Calculations on a slab model of the tetragonal Hf$_{0.5}$Zr$_{0.5}$O$_{2}$ (110) surface (P42/nmc, free-standing, 6 cation layers) (orientation referred to a 3.6 Å × 3.6 Å × 5.2 Å cell, cation planes alternately Hf and Zr, 1 surface O replaced 1:1 with NH per 26 Å² on each face) with r²SCAN+rVV10 (remark: not checked against measurements; the bare film is only metastable; it may have no barrier to the lower form; sensitive to the arrangement of H; only metastable) yield an IP − IP_bare (each from the bulk valence band edge and averaged over both faces) of -1.15 eV. Calculations on a freestanding ZrO$_{2}$ membrane with (101) faces and 8 cation layers, derived from the polar oIII polymorph (Pca2_1) (c-axis polarization, 1 HF added to each side of the slab, in-plane cell area 37 Å²) with r²SCAN+rVV10 (remark: not checked against measurements; the bare film is only metastable; it may have no barrier to the lower form; sensitive to the arrangement of H; only metastable) yield an IP − IP_bare (each from the bulk valence band edge and averaged over both faces) of 0.92 eV. Calculations on a freestanding HfO$_{2}$ membrane with (011) faces and 8 cation layers, derived from the polar oIII polymorph (Pca2_1) (polar direction c, strained +1.5% along both in-plane directions, compensating ions added per 38 Å² cell: 1 OH⁻ on the positive side, 1 H⁺ on the negative side) with r²SCAN+rVV10 (remark: not checked against measurements; the bare film is only metastable; sensitive to the arrangement of H) yield an IP − IP_bare (each from the bulk valence band edge and averaged over both faces) of 0.48 eV.